Computed values

orthorhombic CrLaO₃ (Pnma) was studied in PBE0 (remark: not the ground state), where its largest local magnetic moment (spin contribution) equals 2.448 Bohr magnetons. When it is measured, the ordered moment is 2.8 μB (perovskite, for Cr).

Within PBEsol, Cd$_2$Zn$_6$S$_7$Se (P3m1, No. 156) (-1.6% biaxial strain in the (0001) plane) is found to have a ΔE vs. the undeformed cell of 4.983 meV per atom.

WRuIr$_2$O$_8$ (Cmmm, No. 65) (-1% biaxial strain in the (010) plane) was studied in PBE, where its average DOS within approximately ±0.4 eV of the Fermi level equals 0.371 states/eV per atom and its mean biaxial stress (tension positive) equals -6.721 GPa.

Within HSEsol, SrAl2HfO6 (Imm2) is found to have a calculated E$_g$ (direct) of 5.513 eV.